## amorphous Al2O3 with 7.2 OH per nm², Mo(CO)6 adsorbed on a full inhibitor layer of benzenethiol (bound by PhSH + OH* → C6H5S* + H2O; 2.7 per nm²), less one molecule per cell,, 1.11 nm² cell
r²SCAN+rVV10 results
remark: not checked against measurements; a better pose may have been missed; one patch of a glass that a learned potential made; the slab has a lower form
E_ads of the molecule (negative = bound): -0.71 eV

## bare W(110) surface, Mo(CO)6 adsorbed on a full inhibitor layer of bis(dimethylamino)dimethylsilane (bound by SiMe2(NMe2)2 → SiC4H12N* + C2H6N*; 1.3 per nm²), less one molecule per cell,, in-plane cell area 1.48 nm²
rev-vdW-DF2//r²SCAN+rVV10 results
remark: not checked against measurements; the adsorbed molecule has taken so much charge that it has all but reacted
E_ads of the molecule (negative = bound): -4.55 eV

## bare Ru(0001), HfI4 adsorbed on a full inhibitor layer of acetylacetone (enol) (bound by Hacac → C5H7O2* + ½ H2; 2.5 per nm²), 1.57 nm² cell
r²SCAN+rVV10 results
remark: not checked against measurements
E_ads of the molecule (negative = bound): -0.76 eV

## amorphous HfO2 with 6.7 OH per nm², tetrakis(tert-butoxo)hafnium adsorbed on a full inhibitor layer of (dimethylamino)trimethylsilane (bound by SiMe3(NMe2) + H* → SiC3H9* + C2H7N; 2.5 per nm²), 1.19 nm² cell
optB88-vdW//r²SCAN+rVV10 results
remark: not checked against measurements; crowded by its periodic images; one patch of a glass that a learned potential made
E_ads of the molecule (negative = bound): -1.40 eV

## beta-Si3N4 (0001) with 6.0 OH and 6.0 NH groups per nm², (1-ethyl-1,4-cyclohexadiene)(ethylbenzene)ruthenium adsorbed, in-plane cell area 1.50 nm²
r²SCAN+rVV10 results
remark: not checked against measurements; the slab has a lower form
E_ads of the molecule (negative = bound): -0.91 eV

## amorphous SiO2 with 4.1 OH/nm², bis(tert-butylimido)bis(dimethylamido)molybdenum adsorbed on a full inhibitor layer of trimethoxy(propyl)silane (bound by Si(nPr)(OMe)3 + H* → SiC5H13O2* + CH4O; 2.8 per nm²), less one molecule per cell,, in-plane cell area 1.45 nm²
r²SCAN+rVV10 results
remark: not checked against measurements; one patch of a glass that a learned potential made; the slab has a lower form
E_ads of the molecule (negative = bound): -0.98 eV

## pristine TiN(100), bis(ethylbenzene)molybdenum adsorbed on a full inhibitor layer of acetic acid (bound by AcOH → C2H3O2* + ½ H2; 5.6 per nm²), in-plane cell area 1.78 nm²
rev-vdW-DF2//r²SCAN+rVV10 results
remark: not checked against measurements
E_ads of the molecule (negative = bound): -0.40 eV

## Cu2O(100) with a bridging OH density of 5.6 nm⁻², as a model of the native oxide on Cu, (dimethylamino)trimethylsilane adsorbed, in-plane cell area 1.43 nm²
r²SCAN+rVV10 results
remark: not checked against measurements
E_ads of the molecule (negative = bound): -0.97 eV

## amorphous WO3 slab with a surface OH density of 4.1 per nm², modeling the native oxide on tungsten, MoO2Cl2 adsorbed on a full inhibitor layer of bis(dimethylamino)dimethylsilane (bound by SiMe2(NMe2)2 + 2 H* → SiC4H13N* + C2H7N; 2.0 per nm²), in-plane cell area 1.46 nm²
optB88-vdW//r²SCAN+rVV10 results
remark: not checked against measurements; one patch of a glass that a learned potential made; other bonds change too
E_ads of the molecule (negative = bound): -0.93 eV

## bare Mo(110) surface, trimethoxy(propyl)silane adsorbed, in-plane cell area 1.12 nm²
rev-vdW-DF2//r²SCAN+rVV10 results
remark: this method missed its lab check on desorption; the adsorbed molecule has a nearly broken bond
E_ads of the molecule (negative = bound): -1.76 eV

## bare Cu(111), H2 adsorbed on a full inhibitor layer of pivalic acid (bound by tBuCOOH → C5H9O2* + ½ H2; 3.4 per nm²), 1.48 nm² cell
rev-vdW-DF2//r²SCAN+rVV10 results
remark: r2SCAN+rVV10 missed its lab check on layers' densities and losses
E_ads of the molecule (negative = bound): -0.13 eV